{"formula": "diffusion of the pair of substitutional Si and a vacancy on Al sites along the coincidence interface of Al-terminated θ-CuAl2(001) with O-terminated α-quartz SiO2(0001)", "case": "matched at 3:5 surface cells, rotated by 15°, SiO2 strained by 3.5% and -0.4%", "xc": "r²SCAN", "remark": "this method missed its lab check; an idealized interface; a path might leave an antisite behind; may depend on the cell's width", "activation energy for migration along [010] [eV]": 1.90, "activation energy for migration along [-100] [eV]": 1.90, "minimum migration barrier over directions, relative to the bulk value [eV]": 1.15, "migration barrier in the easiest direction minus the bulk's, plus the segregation energy [eV]": -0.67}
{"formula": "Al1 Mo3", "sg": "Pm-3n", "case": "niobium diffusing by the vacancy mechanism, occupying the Mo lattice site, associated with a missing Mo atom", "xc": "RPBE on r²SCAN geometries", "remark": "not checked against measurements; an upper bound; activation energies built on it missed their lab check", "migration barrier in all three dimensions [eV]": 3.37, "energy of the highest solute–vacancy exchange transition state above the lowest-energy solute–vacancy pair [eV]": 3.25}
{"formula": "vanadium aluminum carbide (V2AlC)", "sg": "P63/mmc", "case": "tantalum diffusing by the vacancy mechanism, occupying the Al lattice site, associated with a missing Al atom", "xc": "PBEsol on r²SCAN geometries", "remark": "not checked against measurements; activation energies built on it missed their lab check", "migration barrier within the (001) plane [eV]": 1.19, "energy of the highest solute–vacancy exchange transition state above the lowest-energy solute–vacancy pair [eV]": 1.19}
{"formula": "substitutional P–V_Al pair diffusion along the Σ3 (111)[1-10] symmetric tilt grain boundary in CsCl-type IrAl", "xc": "RPBE", "remark": "not checked against measurements", "activation energy for migration along [1-10] [eV]": 1.57, "activation energy for migration along [11-2] [eV]": 1.57, "minimum migration barrier over directions, relative to the bulk value [eV]": -0.75, "migration barrier in the easiest direction minus the bulk's, plus the segregation energy [eV]": -1.22}
{"formula": "niobium nitride (NbN)", "sg": "P-6m2", "case": "nickel diffusing by the vacancy mechanism, occupying the N lattice site, associated with a missing N atom", "xc": "RPBE on r²SCAN geometries", "remark": "not checked against measurements; activation energies built on it missed their lab check", "migration barrier within the (001) plane [eV]": 2.40, "upper bound on the migration barrier for three-dimensional diffusion [eV]": 5.13, "energy of the highest solute–vacancy exchange transition state above the lowest-energy solute–vacancy pair [eV]": 0.36}
{"formula": "titanium disilicide (TiSi2)", "sg": "Cmcm", "case": "cadmium diffusing interstitially, a < c < b", "xc": "RPBE on r²SCAN geometries", "remark": "not checked against measurements", "Em along [100] [eV]": 1.31, "migration barrier within the (010) plane [eV]": 1.43, "upper bound on the migration barrier for three-dimensional diffusion [eV]": 1.74, "solution energy at the highest saddle point, relative to bulk Cd [eV]": 6.79, "energy of the true interstitial relative to the lowest-energy configuration, in which it occupies a host site [eV]": 0.98, "activation energy for migration as a true interstitial, with no stop on a host atom's site [eV]": 1.45}
{"formula": "ZrSi2", "sg": "Cmcm", "case": "In migration by the vacancy mechanism, on Si's site, paired with a vacancy of Si, axes c < a < b", "xc": "PBEsol on r²SCAN geometries", "remark": "not checked against measurements; activation energies built on it missed their lab check", "migration barrier within the (010) plane [eV]": 1.00, "upper bound on the migration barrier for three-dimensional diffusion [eV]": 2.32, "energy of the highest solute–vacancy exchange transition state above the lowest-energy solute–vacancy pair [eV]": 0.53}
{"formula": "diffusion of the interstitial H along the coincidence interface of C54 TiSi2(001) with Si-terminated 3C-SiC(111)", "case": "surface meshes matched 3:7, azimuthal rotation 10.7°, epitaxial strains in SiC of 1.6% and 1%, Miller indices for a < b < c", "xc": "r²SCAN", "remark": "this method missed its lab check; an idealized interface", "activation energy for migration along [110] [eV]": 0.78, "in-plane diffusion barrier ⊥ [110] [eV]": 0.78, "minimum migration barrier over directions, relative to the bulk value [eV]": 0.39, "migration barrier in the easiest direction minus the bulk's, plus the segregation energy [eV]": 0.10}
{"formula": "IrSi", "sg": "Pnma", "case": "Os migration by the vacancy mechanism, on Ir's site, paired with a vacancy of Ir, axes b < a < c", "xc": "optB86b-vdW on r²SCAN geometries", "remark": "not checked against measurements; an upper bound; activation energies built on it missed their lab check", "Em along [010] [eV]": 2.82, "upper bound on the migration barrier for three-dimensional diffusion [eV]": 2.88, "energy of the highest solute–vacancy exchange transition state above the lowest-energy solute–vacancy pair [eV]": 2.82}
{"formula": "face-centered cubic gold", "case": "diffusion of the Zn_Au-V_Au complex, path: the lowest for long-range travel", "xc": "RPBE", "migration energy ΔEm [eV]": 0.38}
{"formula": "molybdenum disilicide (MoSi2)", "sg": "I4/mmm", "case": "rhodium diffusing interstitially", "xc": "r²SCAN", "remark": "not checked against measurements", "migration barrier within the (001) plane [eV]": 3.07, "upper bound on the migration barrier for three-dimensional diffusion [eV]": 3.71}
{"formula": "diffusion of the pair of substitutional Cl and a vacancy on Si sites in bulk CoSi2", "xc": "r²SCAN", "remark": "this method missed its lab check", "activation barrier for migration [eV]": 1.94}
{"formula": "TaN", "sg": "P-62m", "case": "Mo migration by the vacancy mechanism, on Ta's site, paired with a vacancy of Ta", "xc": "RPBE on r²SCAN geometries", "remark": "not checked against measurements; activation energies built on it missed their lab check", "migration barrier within the (001) plane [eV]": 4.17, "upper bound on the migration barrier for three-dimensional diffusion [eV]": 5.17, "energy of the highest solute–vacancy exchange transition state above the lowest-energy solute–vacancy pair [eV]": 3.51}
{"formula": "N3 Nb4", "sg": "I4/mmm", "case": "gallium diffusing interstitially", "xc": "PBEsol on r²SCAN geometries", "remark": "not checked against measurements", "migration barrier within the (001) plane [eV]": 3.82, "upper bound on the migration barrier for three-dimensional diffusion [eV]": 5.03, "solution energy at the highest saddle point, relative to bulk Ga [eV]": 7.38}
{"formula": "diffusion of the pair of substitutional La and a vacancy on Hf sites along the (100) twin boundary in monoclinic HfO2", "case": "q = -5 e", "xc": "HSE", "remark": "the same calculation in r2SCAN missed its lab check; no finite-size charge correction", "activation energy for migration along [010] [eV]": 3.60, "activation energy for migration along [001] [eV]": 3.51, "minimum migration barrier over directions, relative to the bulk value [eV]": -0.06}
{"formula": "diffusion of the pair of substitutional Cu and a vacancy on Ni sites in bulk NiAl", "xc": "RPBE", "remark": "the same calculation in r2SCAN missed its lab check", "activation barrier for migration [eV]": 2.40}
{"formula": "diffusion of the Al self-interstitial along the (112)[1-10] symmetric tilt grain boundary in θ-CuAl2", "xc": "RPBE", "remark": "not checked against measurements; the defect's lowest form includes an antisite, and might come apart", "activation energy for migration along [1-10] [eV]": 0.95}
{"formula": "Nb", "sg": "Im-3m", "case": "Sc migration by the vacancy mechanism, on Nb's site, paired with a vacancy of Nb", "xc": "optB86b-vdW on r²SCAN geometries", "remark": "not checked against measurements", "migration barrier in all three dimensions [eV]": 0.67, "energy of the highest solute–vacancy exchange transition state above the lowest-energy solute–vacancy pair [eV]": 0.25, "impurity–vacancy binding energy (positive if attractive) [eV]": 0.49}
{"formula": "ruthenium monosilicide (RuSi)", "sg": "Pm-3m", "case": "nickel diffusing by the vacancy mechanism, occupying the Ru lattice site, associated with a missing Ru atom", "xc": "RPBE on r²SCAN geometries", "remark": "not checked against measurements; an upper bound; activation energies built on it missed their lab check", "migration barrier in all three dimensions [eV]": 3.31, "energy of the highest solute–vacancy exchange transition state above the lowest-energy solute–vacancy pair [eV]": 1.95}
{"formula": "platinum dialuminide (PtAl2)", "sg": "Fm-3m", "case": "sodium diffusing by the vacancy mechanism, occupying the Al lattice site, associated with a missing Al atom", "xc": "optB86b-vdW on r²SCAN geometries", "remark": "not checked against measurements; activation energies built on it missed their lab check", "migration barrier in all three dimensions [eV]": 0.91, "energy of the highest solute–vacancy exchange transition state above the lowest-energy solute–vacancy pair [eV]": 0.91}
{"formula": "diffusion of the pair of substitutional Zn and a vacancy on Ru sites in bulk CsCl-type RuAl", "xc": "RPBE", "remark": "not checked against measurements", "activation barrier for migration [eV]": 2.17}
{"formula": "RhAl", "sg": "Pm-3m", "case": "La migration by the vacancy mechanism, on Al's site, paired with a vacancy of Al", "xc": "r²SCAN", "remark": "not checked against measurements; an upper bound; activation energies built on it missed their lab check", "migration barrier in all three dimensions [eV]": 2.21, "energy of the highest solute–vacancy exchange transition state above the lowest-energy solute–vacancy pair [eV]": 0.18}